Simulation summary

Compound, Case, Method, Remark, Result
"amorphous Si30B8O72 (borosilicate glass, 4 B : 15 Si)", "one NH3 molecule, at one cell's bottleneck, in a ring of 7 Si and 7 O atoms, centred 1.85 Å from the nearest atom of the undisturbed glass, closest contact H to O 2.01 Å", transition-state theory on r²SCAN+rVV10, not checked against measurements; the glass is a bond-switching model; may hold only below about 10^-2 Pa; a lower path may be missing; uncertain by an order of magnitude or more; a real film may be far more permeable, log10 P at 25 °C for that cell (dilute-gas permeability P in mol/(m·s·Pa)) -26.6
amorphous TiSi2O6, one NH3 molecule, transition-state theory on rev-vdW-DF2 on r²SCAN+rVV10 geometries, "not checked against measurements; a learned potential made the glass; uncertain by an order of magnitude or more; a real film may be far more permeable; in some cells one of the path's saddles is unconfirmed, so the barrier may be too low, or a lower path may be missing, or counted from a lower form of the glass", "log10 P (P in mol m⁻¹ s⁻¹ Pa⁻¹, dilute gas, 200 °C, median of 5 cells) -21.5; log10 P (P in mol m⁻¹ s⁻¹ Pa⁻¹, dilute gas, 400 °C, median of 5 cells) -19.6; log10 P (P in mol m⁻¹ s⁻¹ Pa⁻¹, dilute gas, 900 °C, median of 5 cells) -17.9"
amorphous As2Se3, "one NH3 molecule, at one cell's bottleneck, centred 1.48 Å from the nearest atom of the undisturbed glass, closest contact H to Se 2.31 Å", transition-state theory on r²SCAN+rVV10, "not checked against measurements; a learned potential made the glass; one of the path's saddles is unconfirmed, so the barrier may be too low; a lower path may be missing; uncertain by an order of magnitude or more; a real film may be far more permeable", log10 P at 200 °C for that cell (dilute-gas permeability P in mol/(m·s·Pa)) -21.8; log10 P at 400 °C for that cell (dilute-gas permeability P in mol/(m·s·Pa)) -19.8
amorphous GeO2 network, "one Ar atom, at one cell's bottleneck, in a ring of 11 Ge and 11 O atoms, centred 1.79 Å from the nearest atom of the undisturbed glass, closest contact Ar to O 2.65 Å", transition-state theory on r²SCAN+rVV10, not checked against measurements; a learned potential made the glass; uncertain by an order of magnitude or more; a real film may be far more permeable, log10 P at 25 °C for that cell (dilute-gas permeability P in mol/(m·s·Pa)) -39.9; log10 P at 200 °C for that cell (dilute-gas permeability P in mol/(m·s·Pa)) -30.3; log10 P at 400 °C for that cell (dilute-gas permeability P in mol/(m·s·Pa)) -25.4
amorphous Sc2O3, one triplet O2 molecule, transition-state theory on PBE0-D3(BJ) on r²SCAN+rVV10 geometries, "not checked against measurements; a learned potential made the glass; the search can miss sites where the gas takes an electron or reacts; for the intact gas, which may also react with the glass; may be too low, as a cell with no path isn't counted; uncertain by an order of magnitude or more; a real film may be far more permeable; in some cells what the saddle joins is unconfirmed, or the gas is partly an ion, which semilocal DFT favours, or some of the gas's spin passes to the glass, or a lower path may be missing, or the top is approximate, as no saddle converged, or one of the path's saddles is unconfirmed, so the barrier may be too low", "log10 P (P in mol m⁻¹ s⁻¹ Pa⁻¹, dilute gas, 25 °C, median of 4 cells) -92.3; log10 P (P in mol m⁻¹ s⁻¹ Pa⁻¹, dilute gas, 200 °C, median of 4 cells) -64.2; log10 P (P in mol m⁻¹ s⁻¹ Pa⁻¹, dilute gas, 400 °C, median of 4 cells) -49.8"
amorphous Na2Si2O5 network, one H2 molecule, transition-state theory on PBE0-D3(BJ) on r²SCAN+rVV10 geometries, "not checked against measurements; a learned potential made the glass; uncertain by an order of magnitude or more; a real film may be far more permeable; in some cells the top is approximate, as no saddle converged, or one of the path's saddles is unconfirmed, so the barrier may be too low, or a lower path may be missing", "log10 P (P in mol m⁻¹ s⁻¹ Pa⁻¹, dilute gas, 25 °C, median of 5 cells) -25.1; log10 P (P in mol m⁻¹ s⁻¹ Pa⁻¹, dilute gas, 200 °C, median of 5 cells) -20.8; log10 P (P in mol m⁻¹ s⁻¹ Pa⁻¹, dilute gas, 400 °C, median of 5 cells) -18.6"
amorphous GeSe2, one CO molecule, transition-state theory on r²SCAN on r²SCAN+rVV10 geometries, "not checked against measurements; a learned potential made the glass; uncertain by an order of magnitude or more; a real film may be far more permeable; in some cells a lower path may be missing, or one of the path's saddles is unconfirmed, so the barrier may be too low, or what the saddle joins is unconfirmed, or the top is approximate, as no saddle converged", "log10 P (P in mol m⁻¹ s⁻¹ Pa⁻¹, dilute gas, 25 °C, median of 5 cells) -28.1; log10 P (P in mol m⁻¹ s⁻¹ Pa⁻¹, dilute gas, 200 °C, median of 5 cells) -23.2; log10 P (P in mol m⁻¹ s⁻¹ Pa⁻¹, dilute gas, 400 °C, median of 5 cells) -20.7"
amorphous HfAl2O5 network, one H2 molecule, transition-state theory on r²SCAN+rVV10, "not checked against measurements; a learned potential made the glass; for the intact gas, which may also react with the glass; may be too low, as a cell with no path isn't counted; uncertain by an order of magnitude or more; a real film may be far more permeable; in some cells one of the path's saddles is unconfirmed, so the barrier may be too low", "log10 P (P in mol m⁻¹ s⁻¹ Pa⁻¹, dilute gas, 25 °C, median of 4 cells) -43.6; log10 P (P in mol m⁻¹ s⁻¹ Pa⁻¹, dilute gas, 200 °C, median of 4 cells) -32.5; log10 P (P in mol m⁻¹ s⁻¹ Pa⁻¹, dilute gas, 400 °C, median of 4 cells) -26.9"
"a-SiOₓ (x = 1.75, Si40O70 model)", one He atom, transition-state theory on rev-vdW-DF2 on r²SCAN+rVV10 geometries, not checked against measurements; the glass is a bond-switching model; uncertain by an order of magnitude or more; a real film may be far more permeable, "log10 P (P in mol m⁻¹ s⁻¹ Pa⁻¹, dilute gas, 25 °C, median of 5 cells) -18.0; log10 P (P in mol m⁻¹ s⁻¹ Pa⁻¹, dilute gas, 200 °C, median of 5 cells) -16.3; log10 P (P in mol m⁻¹ s⁻¹ Pa⁻¹, dilute gas, 400 °C, median of 5 cells) -15.3; log10 P (P in mol m⁻¹ s⁻¹ Pa⁻¹, dilute gas, 900 °C, median of 5 cells) -14.4"
amorphous InGaZnO4 network, one Kr atom, transition-state theory on PBE0-D3(BJ) on r²SCAN+rVV10 geometries, "not checked against measurements; a learned potential made the glass; uncertain by an order of magnitude or more; a real film may be far more permeable; in some cells a lower path may be missing, or the gas only turns or shifts at the saddle, or one of the path's saddles is unconfirmed, so the barrier may be too low", "log10 P (P in mol m⁻¹ s⁻¹ Pa⁻¹, dilute gas, 25 °C, median of 5 cells) -94.2; log10 P (P in mol m⁻¹ s⁻¹ Pa⁻¹, dilute gas, 200 °C, median of 5 cells) -64.7; log10 P (P in mol m⁻¹ s⁻¹ Pa⁻¹, dilute gas, 400 °C, median of 5 cells) -49.8"
amorphous Y2O3 network, one triplet O2 molecule, transition-state theory on r²SCAN on r²SCAN+rVV10 geometries, "not checked against measurements; a learned potential made the glass; the search can miss sites where the gas takes an electron or reacts; for the intact gas, which may also react with the glass; may be too low, as a cell with no path isn't counted; uncertain by an order of magnitude or more; a real film may be far more permeable; in some cells the gas reacts beyond the saddle, or the gas is partly an ion, which semilocal DFT favours, or some of the gas's spin passes to the glass, or a lower path may be missing, or the top is approximate, as no saddle converged, or counted from a lower form of the glass, or one of the path's saddles is unconfirmed, so the barrier may be too low, or the barrier is only a lower bound for its path", "log10 P (P in mol m⁻¹ s⁻¹ Pa⁻¹, dilute gas, 25 °C, median of 3 cells) -64.4; log10 P (P in mol m⁻¹ s⁻¹ Pa⁻¹, dilute gas, 200 °C, median of 3 cells) -46.6; log10 P (P in mol m⁻¹ s⁻¹ Pa⁻¹, dilute gas, 400 °C, median of 3 cells) -37.5"
amorphous ZrSiO4 network, "one H2 molecule, at one cell's bottleneck, in a ring of 5 Zr, 2 Si and 7 O atoms, centred 1.37 Å from the nearest atom of the undisturbed glass, closest contact H to O 1.92 Å", transition-state theory on r²SCAN+rVV10, not checked against measurements; a learned potential made the glass; bonds of the glass change; uncertain by an order of magnitude or more; a real film may be far more permeable, log10 P at 25 °C for that cell (dilute-gas permeability P in mol/(m·s·Pa)) -31.7; log10 P at 200 °C for that cell (dilute-gas permeability P in mol/(m·s·Pa)) -25.0; log10 P at 400 °C for that cell (dilute-gas permeability P in mol/(m·s·Pa)) -21.6; log10 P at 900 °C for that cell (dilute-gas permeability P in mol/(m·s·Pa)) -18.2